DFT results

Compound; System; Method; Remark; E_B(As 3d5/2) (adsorbate-free surface E_vac = 0, calibrated to one experimental line) [eV]
clean (110) surface of GaAs; "surface As atom (bonded to 3 Ga, and to F of the adsorbate; 0.4 Å below the adsorbate-free surface's top heavy atom) beside reacted F2 (split into F (on As) and F (on Ga)), adsorbed at a surface density of 0.74 × 10¹⁴ per cm²"; r2SCAN ΔSCF on r2SCAN+rVV10 geometries; "its lab check passed, but had no case like this; its calibration, in a metal, may not carry over; other products may be lower"; 47.05
bare In0.5Ga0.5As(110); "surface As atom (bonded to Ga and 2 In, and to Si of the adsorbate; 0.5 Å below the adsorbate-free surface's top heavy atom) beside reacted Si2Cl6 (split into Cl5Si2 (on As) and Cl (on Ga)), coverage 0.69 per nm²"; r2SCAN ΔSCF on r2SCAN+rVV10 geometries; "its lab check passed, but had no case like this; the alloy is an ordered stand-in; its calibration, in a metal, may not carry over; other products may be lower"; 45.94
clean (110) surface of InAs; "surface As atom (bonded to H and 3 In; 0.4 Å below the adsorbate-free surface's top heavy atom) beside the adsorbed product of the step H2 → H* + H* (H2 dissociates at a bond to H), adsorbed at a surface density of 0.64 × 10¹⁴ per cm²"; PBEsol ΔSCF on r2SCAN+rVV10 geometries; "its lab check passed, but had no case like this; its calibration, in a metal, may not carry over; the product may have lower forms"; 46.03